Calculated properties

With r²SCAN+rVV10, we obtain for a gain peak (mostly the bend of CH bonded to two C and Ru) in the infrared difference spectrum (after less before, reacting groups only, field normal to the surface, 20 cm-1 line width) of the step O-H* + RuCpEt(CO)2 → O-Ru(C5H5)(CO)2* + C2H6 on Q³ α-cristobalite SiO₂(101) surface (4.9 SiOH nm⁻²) (1.6 nm² per periodic cell) (remark: not checked against measurements; the product may have lower forms) a ΔI_IR gained per cell (equal-height single line) of 6.3 km/mol.